Computed values

ωB97M(2)//PBE0-D3(BJ) predicts that the gas-phase reaction SiH3OCH(CH3)2 → CH3C(CH3)O + SiH4 (remark: not checked against measurements) has a reaction enthalpy at 298 K of 130.8 kJ mol⁻¹.